Simulation summary

KSr2PuCl8 (P2/m, no. 10) | r2SCAN+rVV10 | electron effective mass along a direction 3° from [10−1] 27 m_0
C12H19N3O3 (P21, no. 4) | r2SCAN+rVV10 | electron effective mass along [100] 3.9 m_0 | m_e*[010] 4.7 m_0
KMgCl3 (Pnma) | r2SCAN | electron effective mass along [100] 0.43 m_0 | m_e*[010] 0.44 m_0 | electron effective mass along c 0.47 m_0
Rb2Mg2HF5 (P4/mmm) | r2SCAN | electron effective mass in the ab plane 0.85 m_0 | electron effective mass along c 1.5 m_0
NiCr3O6 (R3, no. 146) | r2SCAN+U | electron effective mass in the ab plane 3.9 m_0
vanadium(IV) oxide (C2/c, no. 15) | r2SCAN+U | electron effective mass along a direction 23° from [101] 1.0 m_0 | m_e*[010] 2.2 m_0 | electron effective mass along a direction 16° from [10−1] 3.4 m_0
Sn3GeS4 (Pm, no. 6) | r2SCAN+rVV10 | electron effective mass at 11° from the c axis 0.60 m_0 | effective electron mass m*_e (⊥ to that direction) 0.27 m_0
Na4CaH6 (Cmcm, no. 63) | r2SCAN | m_e*[010] 0.35 m_0 | electron effective mass along [100] 0.91 m_0 | electron effective mass along c 2.2 m_0
TiP2O7 (P21/c) | r2SCAN | m_e*[010] 2.0 m_0 | effective electron mass at 7° to the a direction 3.6 m_0 | electron effective mass in a direction tilted 7 degrees from the perpendicular to the ab plane 8.3 m_0
RbBeF3 (P212121, no. 19) | r2SCAN | electron effective mass along c 0.54 m_0 | m_e*[010] 0.59 m_0 | electron effective mass along [100] 0.60 m_0
GeVF5 (C2/c, no. 15) | r2SCAN+U | electron effective mass along c 2.5 m_0
RbHg5Br11 (C2/m, no. 12) | r2SCAN+rVV10 | electron effective mass in a direction tilted 4 degrees from the perpendicular to the ab plane 0.22 m_0 | m_e*[010] 0.53 m_0 | effective electron mass at 4° to the a direction 0.63 m_0